Calculated properties

r2SCAN+rVV10 predicts that an As dangling bond (backed by two Ga and one In) near the interface of Al2O3 on In0.5Ga0.5As(110) (1.0 Å into the In0.5Ga0.5As from interface 1, the upper (110) face of In0.5Ga0.5As against Al2O3, total charge 0, reaction: among the atoms of As• + HF, a step that breaks As-H and forms As-H) (remark: one path at one site in one model; a more direct path may be much lower; not checked against measurements) has an energy of the transition state relative to the neutral dangling bond alone and HF in the gas of 0.25 eV.